Relaxed structures from a DFT study of Mg on Ga's site at the Ga core of the 90° Shockley partial in GaSb (F-43m)

They can include metastable forms and reference structures, such as a clean host or a free molecule. Learned potentials proposed many of the starting structures, and made any amorphous part.

The defect in the dipole's cell (Ga287MgSb288, charge +1), relaxed in r2SCAN:
576
Lattice="21.2393 -21.3152 0.0118 23.7565 21.3152 -0.032 0 0 17.3492" pbc="T T T"
Sb 22.11 -18.205 0.011
Ga 24.587 -17.303 0.01
Sb 16.97 -14.638 0.01
Sb 24.476 -14.647 0.007
Ga 19.478 -13.748 0.013
Ga 26.941 -13.709 0.001
Sb 11.884 -11.084 0.022
Sb 19.442 -11.086 0.009
Sb 26.912 -11.069 -0.001
Ga 21.95 -10.204 0.005
Sb 29.426 -7.566 -0.005
Sb 21.986 -7.544 0.006
Ga 24.492 -6.653 0.002
Ga 31.918 -6.707 0.016
Ga 9.3 -6.568 0.02
Ga 16.987 -6.644 0.001
Sb 31.967 -4.056 0.016
Sb 17.115 -3.983 -0.005
Sb 24.616 -3.992 0.002
Sb 9.163 -3.905 0.032
Ga 4.139 -3.1 0.018
Ga 19.659 -3.113 0
Ga 27.125 -3.097 -0.006
Sb 20.008 -0.463 -0.001
Ga 1.222 0.453 0.029
Sb 22.856 3.104 -0.005
Sb 38.345 3.063 0.004
Sb 15.514 3.196 -0.004
Ga 17.989 4.039 -0.003
Ga 25.38 4.011 -0.006
Ga 40.841 4.019 -0.011
Sb 33.099 6.611 0.023
Sb 18.065 6.675 0.004
Sb 25.502 6.669 -0.003
Ga 28.024 7.55 0.001
Ga 35.628 7.535 -0.005
Ga 20.55 7.558 -0.004
Sb 13.121 10.174 -0.016
Sb 20.574 10.206 0.001
Sb 28.065 10.216 -0.001
Ga 15.609 11.036 0.025
Ga 23.062 11.106 -0.007
Ga 30.582 11.105 0.012
Sb 23.023 13.764 -0.01
Sb 30.562 13.776 -0.003
Ga 18.054 14.568 -0.015
Ga 25.516 14.658 -0.011
Sb 25.398 17.318 -0.018
Ga 20.398 18.18 -0.017
Sb 3.764 -0.44 0.09
Ga 8.543 0.517 0.066
Ga 33.073 3.917 0.069
Sb 15.582 13.674 0.066
Ga 34.465 -3.263 0.188
Ga 14.925 0.623 0.306
Sb 34.984 -0.683 0.696
Ga 12.61 0.641 1.308
Sb 37.623 -0.661 1.918
Sb 11.864 3.147 2.028
Sb 30.624 -11.102 2.145
Ga 13.217 -6.569 2.139
Sb 13.333 -3.914 2.086
Sb 31.104 -0.499 2.12
Sb 23.729 -0.442 2.148
Ga 26.279 0.461 2.09
Ga 42.507 0.472 2.138
Ga 7.011 4.079 2.131
Ga 14.289 4.12 2.129
Ga 9.412 7.583 2.101
Ga 24.114 18.194 2.149
Sb 18.38 -18.193 2.178
Ga 20.87 -17.291 2.181
Sb 20.744 -14.64 2.177
Sb 28.173 -14.602 2.156
Ga 15.655 -13.792 2.179
Ga 23.236 -13.752 2.173
Sb 15.651 -11.105 2.172
Sb 23.196 -11.097 2.17
Ga 33.125 -10.294 2.16
Ga 18.175 -10.208 2.181
Ga 25.684 -10.199 2.172
Ga 10.627 -10.14 2.192
Sb 33.113 -7.666 2.165
Sb 18.217 -7.535 2.186
Sb 25.714 -7.548 2.17
Sb 10.651 -7.441 2.175
Ga 20.743 -6.658 2.178
Ga 28.208 -6.675 2.162
Sb 5.421 -3.961 2.21
Sb 20.876 -3.994 2.182
Sb 28.306 -4.018 2.162
Ga 38.003 -3.275 2.167
Ga 30.799 -3.158 2.187
Ga 15.899 -3.088 2.187
Ga 23.398 -3.093 2.167
Ga 7.927 -3.029 2.22
Sb 16.394 -0.451 2.235
Ga 18.883 0.44 2.195
Ga 5.068 0.463 2.247
Sb 4.58 3.107 2.17
Sb 19.148 3.096 2.169
Sb 26.638 3.109 2.15
Ga 36.931 3.865 2.166
Ga 21.644 3.997 2.166
Ga 29.208 3.972 2.159
Sb 29.298 6.647 2.162
Sb 36.882 6.575 2.156
Sb 14.346 6.737 2.166
Sb 21.763 6.654 2.166
Ga 16.844 7.545 2.173
Ga 31.842 7.514 2.204
Ga 24.262 7.56 2.166
Sb 16.851 10.181 2.188
Sb 24.304 10.221 2.165
Sb 31.873 10.211 2.178
Ga 19.329 11.079 2.17
Ga 26.81 11.116 2.165
Sb 19.288 13.727 2.169
Sb 26.787 13.781 2.161
Ga 21.764 14.632 2.161
Ga 29.298 14.686 2.167
Sb 21.644 17.287 2.151
Sb 23.769 20.853 2.156
Ga 35.588 -6.82 2.274
Sb 34.286 3.012 2.29
Sb 35.559 -4.189 2.374
Sb 7.651 -0.353 2.395
Ga 33.548 0.446 2.612
Sb 12.667 -0.391 3.856
Ga 12.115 -3.008 4.235
Sb 41.221 -0.466 4.243
Ga 29.872 0.448 4.24
Ga 38.648 0.454 4.199
Ga 10.668 4.103 4.223
Sb 22.116 -18.202 4.349
Sb 16.966 -14.651 4.343
Sb 24.471 -14.652 4.343
Ga 19.476 -13.76 4.344
Ga 26.947 -13.758 4.341
Sb 19.446 -11.1 4.342
Sb 26.9 -11.114 4.336
Ga 29.385 -10.256 4.32
Ga 14.404 -10.18 4.345
Ga 21.952 -10.214 4.34
Sb 21.992 -7.555 4.338
Sb 29.382 -7.622 4.328
Sb 14.434 -7.499 4.33
Ga 31.882 -6.854 4.333
Ga 24.491 -6.654 4.336
Sb 31.883 -4.236 4.329
Sb 24.615 -3.998 4.331
Sb 9.416 -3.777 4.344
Ga 27.118 -3.107 4.327
Sb 27.385 -0.452 4.3
Ga 1.238 0.462 4.328
Sb 15.44 3.095 4.278
Sb 22.87 3.105 4.331
Sb 38.314 3.098 4.319
Sb 8.195 3.228 4.318
Ga 17.927 3.978 4.331
Ga 25.395 4.008 4.322
Ga 40.837 4.006 4.306
Sb 18.036 6.633 4.341
Sb 10.648 6.733 4.257
Sb 25.517 6.672 4.327
Ga 20.526 7.528 4.333
Ga 35.627 7.515 4.335
Ga 13.127 7.586 4.334
Ga 28.04 7.565 4.326
Sb 13.116 10.212 4.339
Sb 20.56 10.181 4.334
Sb 28.091 10.239 4.328
Ga 23.047 11.09 4.334
Ga 30.614 11.151 4.336
Sb 23.01 13.748 4.331
Sb 30.626 13.841 4.327
Ga 18.053 14.59 4.347
Ga 25.503 14.641 4.327
Sb 25.368 17.298 4.325
Ga 20.404 18.197 4.315
Ga 24.591 -17.301 4.351
Sb 11.883 -11.1 4.353
Ga 16.973 -6.62 4.361
Ga 9.396 -6.489 4.351
Sb 39.213 -4.076 4.362
Sb 17.101 -3.948 4.388
Ga 4.095 -3.117 4.362
Ga 19.655 -3.091 4.362
Sb 3.744 -0.456 4.351
Sb 19.987 -0.44 4.414
Ga 15.147 0.423 4.382
Ga 22.536 0.455 4.354
Sb 30.435 3.065 4.355
Sb 33.091 6.599 4.405
Ga 15.618 11.023 4.366
Sb 15.601 13.652 4.406
Ga 34.292 -3.291 4.541
Ga 33.055 3.902 4.465
Ga 8.771 0.655 4.661
Sb 33.803 -0.697 5.065
Ga 11.061 0.634 5.672
Sb 31.151 -0.672 6.26
Sb 37.663 -0.506 6.432
Ga 42.484 0.456 6.417
Sb 11.818 3.125 6.367
Ga 9.42 7.572 6.444
Sb 18.353 -18.206 6.512
Ga 20.849 -17.307 6.516
Sb 20.733 -14.652 6.516
Sb 28.178 -14.61 6.52
Ga 15.704 -13.752 6.516
Ga 23.227 -13.766 6.514
Sb 15.681 -11.086 6.506
Sb 23.187 -11.11 6.511
Sb 30.627 -11.105 6.487
Ga 33.117 -10.26 6.52
Ga 10.627 -10.161 6.522
Ga 18.199 -10.203 6.512
Ga 25.674 -10.215 6.502
Sb 25.698 -7.567 6.504
Sb 33.109 -7.632 6.529
Sb 10.637 -7.464 6.52
Sb 18.242 -7.541 6.51
Ga 20.763 -6.66 6.509
Ga 28.191 -6.712 6.5
Ga 13.177 -6.558 6.497
Sb 28.259 -4.068 6.501
Sb 5.43 -3.995 6.51
Sb 20.905 -4.002 6.511
Sb 13.226 -3.862 6.5
Ga 30.747 -3.274 6.478
Ga 37.958 -3.172 6.508
Ga 7.936 -3.052 6.498
Ga 23.423 -3.098 6.507
Sb 23.752 -0.449 6.512
Ga 26.259 0.48 6.491
Sb 4.586 3.118 6.506
Sb 19.127 3.087 6.505
Sb 26.619 3.123 6.501
Ga 14.303 3.995 6.462
Ga 21.637 3.986 6.496
Ga 29.169 4.008 6.494
Ga 37.035 3.992 6.526
Ga 7.035 4.069 6.514
Sb 14.328 6.645 6.484
Sb 21.758 6.647 6.501
Sb 29.282 6.673 6.504
Sb 36.947 6.66 6.502
Ga 16.816 7.517 6.51
Ga 24.261 7.547 6.496
Ga 31.818 7.55 6.541
Sb 16.842 10.16 6.531
Sb 24.303 10.208 6.499
Sb 31.862 10.232 6.515
Ga 19.325 11.053 6.503
Ga 26.809 11.099 6.497
Sb 19.297 13.699 6.5
Sb 26.779 13.763 6.494
Ga 21.762 14.64 6.497
Ga 29.287 14.658 6.49
Sb 21.646 17.299 6.49
Ga 24.117 18.205 6.492
Sb 23.79 20.867 6.462
Ga 35.596 -6.808 6.579
Sb 35.565 -4.176 6.648
Ga 15.824 -3.018 6.555
Sb 7.33 -0.433 6.601
Ga 18.675 0.445 6.576
Ga 4.851 0.457 6.551
Sb 34.516 3.063 6.635
Sb 16.072 -0.355 6.726
Ga 35.237 0.49 6.945
Sb 11.06 -0.413 8.194
Ga 30.139 0.453 8.542
Ga 10.683 4.079 8.55
Sb 14.45 -7.515 8.645
Ga 11.725 -3.008 8.557
Sb 27.554 -0.454 8.592
Sb 41.379 -0.468 8.624
Ga 38.898 0.436 8.552
Sb 30.473 3.095 8.635
Sb 10.642 6.709 8.609
Ga 13.13 7.546 8.648
Sb 22.111 -18.206 8.685
Ga 24.587 -17.306 8.683
Sb 16.972 -14.647 8.687
Sb 24.479 -14.65 8.681
Ga 19.479 -13.753 8.687
Ga 26.944 -13.713 8.672
Sb 11.882 -11.09 8.697
Sb 19.448 -11.093 8.684
Sb 26.914 -11.072 8.672
Ga 14.408 -10.194 8.671
Ga 21.954 -10.207 8.68
Ga 29.408 -10.211 8.655
Sb 29.427 -7.565 8.67
Sb 21.994 -7.548 8.681
Ga 24.498 -6.653 8.677
Ga 31.919 -6.707 8.69
Ga 9.314 -6.615 8.693
Ga 16.989 -6.648 8.676
Sb 31.967 -4.055 8.69
Sb 39.2 -4.105 8.653
Sb 17.118 -3.986 8.67
Sb 24.63 -3.993 8.676
Sb 9.217 -3.948 8.695
Ga 4.15 -3.103 8.693
Ga 19.667 -3.11 8.675
Ga 27.135 -3.097 8.669
Sb 20.009 -0.461 8.672
Ga 8.59 0.432 8.741
Ga 1.221 0.452 8.703
Ga 22.522 0.458 8.656
Sb 8.258 3.112 8.653
Sb 22.857 3.105 8.669
Sb 38.343 3.063 8.679
Sb 15.518 3.224 8.672
Ga 33.072 3.915 8.743
Ga 17.995 4.05 8.672
Ga 25.381 4.012 8.669
Ga 40.841 4.012 8.665
Sb 33.097 6.61 8.698
Sb 18.067 6.683 8.679
Sb 25.502 6.67 8.672
Ga 35.627 7.53 8.67
Ga 20.551 7.562 8.671
Ga 28.024 7.552 8.676
Sb 13.123 10.175 8.657
Sb 20.575 10.209 8.676
Sb 28.067 10.217 8.673
Ga 15.608 11.038 8.699
Ga 23.062 11.108 8.667
Ga 30.585 11.105 8.687
Sb 15.582 13.676 8.741
Sb 23.024 13.765 8.665
Sb 30.561 13.777 8.671
Ga 18.053 14.569 8.659
Ga 25.517 14.657 8.663
Sb 25.407 17.317 8.656
Ga 20.393 18.181 8.658
Sb 3.762 -0.446 8.764
Ga 34.465 -3.263 8.862
Ga 14.949 0.661 9.001
Sb 34.983 -0.682 9.371
Ga 12.657 0.653 10.006
Sb 37.622 -0.66 10.593
Sb 13.237 -3.853 10.669
Sb 11.874 3.149 10.693
Sb 28.178 -14.613 10.821
Ga 23.237 -13.753 10.845
Sb 15.656 -11.115 10.842
Sb 23.199 -11.098 10.845
Sb 30.625 -11.1 10.819
Ga 33.126 -10.293 10.834
Ga 25.686 -10.198 10.844
Sb 33.113 -7.666 10.839
Sb 25.717 -7.548 10.844
Ga 20.748 -6.661 10.848
Ga 28.211 -6.674 10.837
Ga 13.182 -6.547 10.777
Sb 20.893 -3.997 10.846
Sb 28.309 -4.017 10.839
Ga 38.001 -3.275 10.842
Ga 15.869 -3.052 10.817
Ga 23.411 -3.093 10.836
Sb 31.104 -0.498 10.795
Sb 23.733 -0.442 10.821
Ga 26.282 0.462 10.764
Ga 42.506 0.471 10.812
Sb 4.585 3.105 10.839
Sb 19.152 3.1 10.843
Sb 26.639 3.109 10.825
Ga 36.93 3.864 10.842
Ga 21.647 4 10.841
Ga 29.208 3.972 10.834
Ga 7.019 4.065 10.785
Ga 14.29 4.134 10.808
Sb 29.297 6.647 10.837
Sb 36.881 6.573 10.832
Sb 14.35 6.747 10.842
Sb 21.765 6.656 10.84
Ga 9.411 7.585 10.771
Ga 16.847 7.552 10.848
Ga 24.263 7.562 10.84
Sb 24.306 10.223 10.84
Ga 19.33 11.082 10.845
Ga 26.812 11.118 10.84
Sb 19.289 13.729 10.843
Sb 26.79 13.782 10.835
Ga 21.764 14.634 10.835
Ga 29.3 14.685 10.845
Sb 21.644 17.288 10.822
Ga 24.112 18.193 10.818
Sb 23.768 20.852 10.828
Sb 18.381 -18.195 10.853
Ga 20.869 -17.292 10.853
Sb 20.746 -14.641 10.852
Ga 15.656 -13.8 10.852
Ga 10.627 -10.153 10.871
Ga 18.178 -10.213 10.852
Sb 10.639 -7.454 10.861
Sb 18.223 -7.541 10.856
Ga 35.588 -6.82 10.949
Sb 5.456 -3.962 10.872
Ga 30.801 -3.157 10.863
Ga 7.975 -3.029 10.918
Sb 16.406 -0.432 10.914
Ga 18.9 0.444 10.874
Ga 5.069 0.46 10.914
Ga 31.841 7.513 10.88
Sb 16.853 10.186 10.862
Sb 31.871 10.209 10.855
Sb 34.285 3.012 10.966
Sb 35.558 -4.188 11.05
Sb 7.656 -0.362 11.072
Ga 33.548 0.446 11.287
Sb 12.654 -0.371 12.547
Ga 12.115 -2.995 12.906
Sb 41.221 -0.466 12.918
Ga 29.872 0.448 12.916
Ga 38.648 0.453 12.874
Ga 10.662 4.105 12.884
Sb 10.647 6.737 12.929
Sb 22.116 -18.201 13.021
Ga 24.59 -17.299 13.017
Sb 16.966 -14.651 13.018
Sb 24.471 -14.65 13.014
Ga 19.477 -13.76 13.017
Ga 26.947 -13.757 13.003
Sb 11.883 -11.097 13.034
Sb 19.446 -11.1 13.016
Sb 26.9 -11.113 13.007
Ga 29.385 -10.256 12.994
Ga 14.402 -10.168 12.997
Ga 21.953 -10.214 13.013
Sb 21.992 -7.555 13.013
Sb 29.382 -7.622 13.004
Sb 14.428 -7.483 12.97
Ga 31.882 -6.854 13.008
Ga 24.492 -6.654 13.009
Ga 16.971 -6.616 13.019
Ga 9.396 -6.486 13.043
Sb 31.883 -4.236 13.007
Sb 39.213 -4.076 13.036
Sb 24.615 -3.998 13.006
Sb 17.101 -3.945 13.011
Ga 4.1 -3.117 13.019
Ga 19.656 -3.091 13.006
Ga 27.118 -3.107 13.003
Sb 3.744 -0.456 13.017
Sb 27.384 -0.451 12.976
Ga 1.238 0.463 12.998
Ga 22.542 0.455 13.028
Sb 15.444 3.098 12.952
Sb 22.871 3.106 13.005
Sb 30.435 3.065 13.031
Sb 38.314 3.097 12.994
Sb 8.184 3.237 12.987
Ga 17.93 3.98 13.006
Ga 25.396 4.008 12.996
Ga 40.838 4.005 12.982
Sb 18.038 6.635 13.015
Sb 25.518 6.673 13.002
Ga 20.527 7.529 13.007
Ga 35.627 7.517 13.012
Ga 13.127 7.587 13.01
Ga 28.04 7.566 13.001
Sb 13.116 10.213 13.014
Sb 20.561 10.183 13.007
Sb 28.091 10.24 13.003
Ga 15.619 11.024 13.04
Ga 23.048 11.092 13.008
Ga 30.614 11.153 13.014
Sb 23.011 13.749 13.004
Sb 30.627 13.842 13.006
Ga 18.053 14.59 13.021
Ga 25.503 14.642 13.001
Sb 25.371 17.299 12.988
Ga 20.405 18.197 12.988
Sb 9.42 -3.774 13.055
Sb 19.997 -0.442 13.089
Ga 15.143 0.426 13.062
Ga 33.055 3.903 13.14
Sb 33.092 6.6 13.081
Sb 15.601 13.652 13.08
Ga 34.292 -3.291 13.217
Ga 8.752 0.665 13.332
Sb 33.802 -0.697 13.741
Ga 11.034 0.677 14.347
Sb 31.15 -0.672 14.936
Sb 11.829 3.156 15.033
Ga 13.203 -6.538 15.144
Sb 13.305 -3.871 15.105
Sb 37.663 -0.506 15.107
Ga 42.486 0.456 15.091
Ga 14.316 4.002 15.137
Ga 9.42 7.571 15.118
Sb 23.793 20.869 15.135
Sb 18.354 -18.205 15.187
Ga 20.851 -17.305 15.19
Sb 20.732 -14.65 15.191
Sb 28.171 -14.593 15.19
Ga 23.227 -13.765 15.187
Ga 15.702 -13.74 15.186
Sb 15.675 -11.071 15.17
Sb 23.185 -11.109 15.186
Sb 30.627 -11.104 15.162
Ga 33.117 -10.261 15.195
Ga 18.195 -10.195 15.182
Ga 25.673 -10.216 15.175
Ga 10.628 -10.141 15.202
Sb 25.696 -7.567 15.18
Sb 33.11 -7.632 15.205
Sb 18.235 -7.534 15.178
Sb 10.65 -7.442 15.208
Ga 20.756 -6.657 15.179
Ga 28.19 -6.713 15.175
Sb 28.256 -4.068 15.178
Sb 5.402 -3.992 15.176
Sb 20.889 -3.998 15.175
Ga 30.744 -3.274 15.154
Ga 37.96 -3.173 15.184
Ga 7.899 -3.053 15.202
Ga 23.411 -3.099 15.177
Ga 15.854 -3.046 15.183
Sb 23.752 -0.45 15.188
Ga 18.677 0.442 15.248
Ga 4.843 0.464 15.218
Ga 26.259 0.479 15.167
Sb 4.576 3.124 15.177
Sb 19.128 3.085 15.178
Sb 26.619 3.123 15.176
Ga 21.637 3.985 15.171
Ga 29.169 4.009 15.17
Ga 37.036 3.993 15.201
Ga 7.019 4.092 15.175
Sb 21.759 6.647 15.175
Sb 14.332 6.651 15.159
Sb 29.283 6.674 15.179
Sb 36.948 6.662 15.178
Ga 16.82 7.52 15.185
Ga 24.262 7.546 15.171
Ga 31.82 7.554 15.216
Sb 16.843 10.162 15.206
Sb 24.302 10.208 15.173
Sb 31.866 10.237 15.191
Ga 19.328 11.054 15.177
Ga 26.808 11.099 15.172
Sb 19.298 13.7 15.174
Sb 26.777 13.763 15.168
Ga 21.763 14.641 15.17
Ga 29.285 14.66 15.169
Sb 21.65 17.3 15.162
Ga 24.122 18.206 15.16
Ga 35.597 -6.809 15.254
Sb 35.566 -4.177 15.324
Sb 7.317 -0.423 15.279
Sb 34.517 3.064 15.31
Sb 16.083 -0.378 15.39
Ga 35.237 0.49 15.62
Sb 10.952 -0.333 16.847
Ga 38.899 0.436 17.226
Ga 30.137 0.453 17.217
Ga 10.687 4.075 17.226
Ga 14.409 -10.182 17.343
Ga 29.407 -10.212 17.331
Sb 14.449 -7.506 17.316
Sb 39.204 -4.106 17.328
Mg 11.807 -2.978 17.273
Sb 27.552 -0.455 17.268
Sb 41.381 -0.469 17.299
Ga 22.519 0.456 17.332
Sb 30.473 3.096 17.31
Sb 8.231 3.172 17.327
Sb 10.639 6.708 17.285
Ga 13.129 7.543 17.324
